At the r²SCAN level, H interstitial defect in the vicinity of the monoclinic HfO2(001)/a-SiO2 interface (0.6 Å into the monoclinic HfO2 from interface 2, bonded to 1 O at charge +2, bonded to 1 Hf + 1 Si at charge -1) (remark: one site in one model; a metastable level in HSE06; a lower state of another sort isn't counted; the H stays a proton, with its electrons on the stack's own atoms; its depth differs with its charge; the same calculation in HSE06 missed its lab check) shows a transition level above valence band of monoclinic HfO2 (+1/0) of 4.19 eV and a transition level above valence band of monoclinic HfO2 (0/-1) of 2.42 eV.

At the HISS level, the N_O defect in a-In-Ga-Zn-O with a cation ratio of In:Ga:Zn = 1:3:2 (in place of an O atom that was bonded to Ga at 1.82 and 1.88 Å and Zn at 1.94 Å, Fermi level at the bottom of the conduction band, with 1/2 N2 and 1/2 O2 as references) (remark: a learned potential made the glass; not checked against measurements, and a related check on crystals missed; a single hole may be bound too weakly; one site in one model) shows a formation energy (charge 0) of 4.71 eV.

According to PBEsol ΔSCF on r2SCAN+rVV10 geometries, a C atom (in C6H19HfN4; bonded to 3 H and C; one of 2 alike) of the adsorbed product of the step O-Hf(NEtMe)3* + N2H4 → O-Hf(NEtMe)2(NHNH2)* + HNEtMe (earlier: Hf(NEtMe)4 binds at O-H and loses NEtMe as HNEtMe) on α-cristobalite SiO2(101) surface with 4.9 single silanol groups per nm² (at a coverage of 0.61/nm²) (remark: its lab check passed, but had no case like this; the product may have lower forms) has a core-level C 1s binding energy (from the vacuum level of the adsorbate-free surface, calibrated to one measured line) of 289.94 eV.

At the r2SCAN+rVV10 level, the reaction Si-CH3 + HCl → Si-Cl + CH4 of one molecule with one Si-CH3 bond in methylated silica glass (SiCOH) with three Si atoms per methyl group (simulation cell Si30C10O55H30) (reaction product from one 1.84 Å bond picked for low TS energy, with 3 O and 1 C on the attacked Si and 3 H and 1 Si on the leaving C, whose other bonds made 111°, 111° and 111° with the reacting bond) (remark: the glass is a bond-switching model) shows a distance from the attacked Si to the molecule's Cl of 2.03 Å.

At the PBEsol on r2SCAN geometries level, the coherent twin boundary through the anions on (111) in MgO (Fm-3m) (remark: not checked against measurements) shows a fault energy of 661 mJ/m².

According to RPBE ΔSCF on r2SCAN+rVV10 geometries, a surface Ru atom (bonded to O and 9 Ru, and to Cl of the adsorbate; 1.1 Å below the adsorbate-free surface's top heavy atom; one of 2 alike) beside intact adsorbed TaCl5 on Ru(0001) with a quarter monolayer of atomic oxygen adsorbed at hcp hollows in a (2×2) arrangement (at a coverage of 0.99/nm²) (remark: its lab check passed, but had no case like this) has a core-level Ru 3d5/2 binding energy (from the Fermi level, calibrated to one measured line) of 280.13 eV and a core-level Ru 3d5/2 binding-energy shift (relative to the substrate's own line) of 0.13 eV.

According to r2SCAN on HSE06 geometries, the point defect V_Sn in rutile tin dioxide (charge -1, spin 1/2, about C1 symmetry, nucleus: O with 1 O at 1.31 Å and 1 Sn at 2.39 Å, part of the defect and with the most spin) (remark: the state is in doubt) has a quadrupole coupling eQVzz/h of ¹⁷O of 16.0 MHz and a net spin on the atom (in its Voronoi cell) of 0.577 electrons.

According to RPBE ΔSCF on r2SCAN+rVV10 geometries, a Hf atom (bonded to 2 H and 8 C, and to 3 Mo of the surface) of intact adsorbed HfCp2Me2 on bare Mo(110) (coverage 0.89 per nm²) (remark: not checked against measurements; partly dissociated, with a bond stretched by over 18%; at best metastable, as a reacted form is lower; less sure for a transition metal in a compound) has a core-level Hf 4f7/2 binding-energy shift (relative to Hf bonded to 12 C in gaseous HfCp2Me2, after adding the adsorbate-free surface's work function) of -1.16 eV.

At the r²SCAN level, single Cl atom adsorbed on the bcc W(100) surface in each periodic cell (lateral cell area of 161 Å²) (remark: not checked against measurements; the bare face reconstructs in this cell) shows a fraction of reflected electrons that keep their in-plane wavevector of 0.80 and a fraction of electrons reflected into another band of 0.30.

According to PBE0-D3(BJ)//ωB97X-D3(BJ), the reactant complex of the gas-phase protolysis Rh(CH2CHCHCH2)Cp + HCOOH → Rh(CH2CHCHCH2)(HCOO) + CpH (singlet spin state) (remark: not checked against measurements) has an enthalpy at 298 K relative to the separated reactants of -35.1 kJ/mol.

At the rev-vdW-DF2 level, the reaction Ti(CH3CH(CH3)O)(NH)* → Ti(CH3CH(CH3)O)N* + H* on N/Ti-terminated TiN(100) (remark: the barrier may be too low, as DFT didn't follow the whole path) shows a N-H distance in the transition state (breaking bond) of 1.47 Å, a magnitude of the transition state's imaginary frequency (rigid slab) of 1203 cm-1, a net Bader charge on the adsorbate in the transition state of -0.56 e and a zero-point correction to the forward barrier of -0.11 eV.

According to r2SCAN on r2SCAN+rVV10 geometries, a surface Co atom (bonded to 9 Co, and to Br of the adsorbate; 0.1 Å above the adsorbate-free surface's top heavy atom; one of 3 alike) beside reacted HBr (split into Br (on Co) and H (on Co)) on bare Co(0001) surface (at a coverage of 1.19/nm²) (remark: other products may be lower) has a Bader charge of Co (ground state) of 0.09 e, a Bader charge of Co (with the core hole, counting its charge) of -0.03 e, a local spin moment of Co (ground state) of 1.83 μB and a local spin moment of Co (with the core hole) of 0.52 μB.

According to rev-vdW-DF2//r2SCAN+rVV10, the removal of one surface atom as SiF(g) on F-exchanged Si(100)-(2×1):Cl (one Cl per dimer atom) with 1.7 Cl per nm² converted to F (A = 1.18 nm² per surface cell) (remark: not checked against measurements; an upper bound) has a removal energy (at the easiest site found, with any ligands taken from the surface) of 5.64 eV.

According to RPBE on r2SCAN+rVV10 geometries, a ferroelectric Pca2_1 Hf0.5Zr0.5O2(001) film sandwiched between Mo(110) electrodes under short-circuit conditions (8 cation planes thick, ordered alloy, bcc Mo strained to fit the film, abrupt single-domain model, polarization counted from cubic fluorite, with 1/2 O removed and 1/2 F added for each outermost cation at its top interface) (remark: not checked against measurements; such voltages were far off in lab checks, mostly with the wrong sign) has a built-in voltage (top electron barrier minus bottom, at zero displacement field) of -0.01 V.

According to HSE06//r2SCAN+rVV10, the reaction OH(surface) + 1/2 Br2(g) → Br(surface) + 1/2 O2(g) + 1/2 H2(g) on structurally rearranged OH-functionalized amorphous Al2O3 surface following OH-to-Br ligand exchange at 0.9 nm⁻² (A = 1.11 nm² per surface cell) (remark: not checked against measurements; one patch of a glass that a learned potential made) has a mean reaction energy (from zero up to this coverage) of 1.70 eV.

According to HISS, a vacancy of In in InGaZnO4 (P2/m) (with its cations ordered, on the In site with 6 O neighbours at a mean 2.19 Å, net spin 1 μB at charge -2 and 0 μB at charge -3) (remark: from an extrapolated curve; such barriers missed their lab check, and real ones can be far lower) has a classical capture barrier from the configuration-coordinate curves (hole capture at charge -3) of 0.15 eV.

According to rev-vdW-DF2, Si-terminated tetragonal MoSi2(112) with one Mo atom 3.1 Å below the surface replaced by H (H sits at the side of the vacancy, whose formation is included) has a height of H above the clean surface's top atoms of -3.66 Å, a displacement of H from the lattice site of 1.22 Å, a distance from H to the nearest Si of 1.55 Å, a Bader charge of H of -0.60 e and a largest displacement of a host atom of 0.50 Å.

At the HISS level, a Ge3≡Ge• dangling bond near the GeO2/Ge(001) interface (1.5 Å into the Ge from interface 2, total charge +1, reaction: Ge-H → bare Ge + H in a nearby bond) (remark: one path at one site in one model; more than one step, with one saddle converged; the products have a lower arrangement; a carrier stays in the bands, so the reacting atoms have another charge; not checked against measurements) shows a reverse barrier of 0.56 eV.

According to r2SCAN+rVV10, wurtzite Al0.67Sc0.33N with 2.08% Mg and 2.08% Ti on the cation sublattice (zero stress, single Al30Sc16TiMgN48 SQS, lowest-energy unconstrained switching path found, 48 f.u. reversed) has a volume per cation site (at the transition state) of 22.12 Å³, a c/a ratio (at the transition state) of 1.284 and a calculated band gap (at the transition state) of 1.87 eV.

According to harmonic transition-state theory on rev-vdW-DF2, the reaction SiH2N(CH3)2* → SiHN(CH3)2* + H* on Si-terminated Mo3Si(110) (remark: this method missed its lab check on barriers) has a log10 of the forward rate constant in s⁻¹ (200 °C) of 9.4, a log10 of the forward rate constant in s⁻¹ (300 °C) of 10.1 and a log10 of the forward rate constant in s⁻¹ (400 °C) of 10.6.

At the r2SCAN+rVV10 level, a coherent epitaxial Nb film on Fe(100) (θ = 3 ML) shows a work function of 4.62 eV, a shortest distance from the first layer to substrate Fe of 2.72 Å, a Bader charge per atom of the first layer of 0.29 e, a magnitude of the top layer's Hirshfeld spin moment per atom of 0.09 μB and a top layer's d-band centre relative to the Fermi level of 0.83 eV.

At the B3LYP-D4/C-PCM level, the first transition state in the aqueous cleavage of the Ti-N bond of Ti(NH2)3-NHTi(NH2)3 (a cluster model of a nitrogen-rich nitride of Ti) by HF (3 further explicit waters, etchant at 1 mol/L, a path on which the metal first binds the new group; at this point: Ti-F forms) shows a Ti-N distance (bond to the leaving group) of 2.143 Å, a magnitude of the imaginary frequency of 78 cm-1, a Ti-F distance (forming bond) of 3.035 Å and an angle between the forming bond and the bond to the leaving group of 90 degrees.

According to B3LYP-D4/C-PCM with 12 explicit outer waters, the aqueous species AuCl4⁻ (singlet, square-planar structure) has a mean bond length from Au to Cl of 2.333 Å, a number of hydrogen bonds donated to the outer waters of 0.00 and a number of hydrogen bonds accepted from the outer waters of 4.

According to r²SCAN, Ta solute in tetragonal Mo2N (dimolybdenum nitride) (I41/amd) (rich limits from the elemental reference phases or the onset of spontaneous vacancy formation, neglecting secondary compound phases) (remark: not checked against measurements; the host's order may not be its lowest; the perfect host can distort, which makes this less sure; the whole cell distorts, so it may depend on the cell's size; a lower, rearranged form of the interstitial may be missing; this route is in doubt) has an equilibrium activation energy of diffusion as an interstitial, from its most stable site (Mo-rich) of 8.62 eV and an equilibrium activation energy of diffusion as an interstitial, from its most stable site (N-rich) of 8.64 eV.

According to rev-vdW-DF2, an extra F atom on the Se side of free-standing Janus monolayer MoSSe in the 2H phase has a most stable charge with Fermi level in mid gap of -1 e.

At the ωB97M-V//PBE0-D3(BJ) level, gaseous RhCp(CO)(py) (py: pyridine) shows a ground-state spin multiplicity of 1.

According to GGA-PBEsol, an ordered alloy with Al on 1 of 2 Ga sites in GaN (P63mc) (wurtzite structure, neutral GaAlN2 cell of symmetry P3m1, Al fills whole (0001) planes, in shear on (10-10) along [-12-10], other stresses relaxed) has a true shear stress (at 1.4% shear strain) of 1.60 GPa, a true shear stress (at 3.5% shear strain) of 3.97 GPa, a true shear stress (at 7% shear strain) of 7.74 GPa, a true shear stress (at 10.5% shear strain) of 11.1 GPa, a true shear stress (at 14% shear strain) of 14.0 GPa and a true shear stress (at 17.5% shear strain) of 16.2 GPa.

At the B3LYP-D4/C-PCM level, the transition state in the aqueous cleavage of the Si-O bond of Si(CH3)3-OSiH3 (a cluster model of a low-k organosilicate) by two HF (3 further explicit waters, etchant at 1 mol/L, its parts already together, direct path with no adduct; at this point: Si-F forms, Si-O breaks and 5 H transfers) shows a Si-O distance (bond to the leaving group) of 1.982 Å, a magnitude of the imaginary frequency of 162 cm-1, a Si-F distance (forming bond) of 1.900 Å and an angle between the forming bond and the bond to the leaving group of 178 degrees.

At the r2SCAN+rVV10 level, anatase TiO2:Ba (1 Ba replacing Ti, 1 O vacancy, 8-formula-unit cell) (stress-free Cm structure, most stable atomic arrangement found) (remark: not checked against measurements; the anatase cell is probably only metastable; the anatase cell is partly reconstructed) shows a shortest lattice constant of 3.653 Å, a middle lattice constant of 3.883 Å, a longest lattice constant of 10.610 Å, a volume per formula unit of 37.28 Å³ and a largest displacement from an ideal site of 1.22 Å.

According to CCSD(T)//ωB97X-D3(BJ), the gas-phase ion-pair formation e⁻ + BCl3(OMe2) → BCl3⁻ + Me2O⁺ + e⁻ (remark: not checked against measurements) has a thermochemical threshold energy at 0 K of 10.00 eV.

According to r2SCAN-D4//ωB97X-D3(BJ), the dissociation of MoO(OH) into Mo(OH) and O in the gas phase (remark: not checked against measurements) has a bond dissociation energy at 0 K of 6.68 eV.

At the r2SCAN + harmonic transition-state theory level, near-interface oxygen vacancy in a-Al2O3/a-InGa3Zn2O8 (2.6 Å into the amorphous InGa3Zn2O8 from interface 1, total charge 0, reaction: the O vacancy + H2 → 2 H on its cations) (remark: one path at one site in one model; only H's modes are counted; no tunnelling; not checked against measurements) shows a kinetic isotope effect on the forward rate, hydrogen over deuterium (at 125 °C) of 3.5, a kinetic isotope effect on the forward rate, hydrogen over deuterium (at 400 °C) of 2.4, a kinetic isotope effect on the reverse rate, hydrogen over deuterium (at 125 °C) of 2.3 and a kinetic isotope effect on the reverse rate, hydrogen over deuterium (at 400 °C) of 1.8.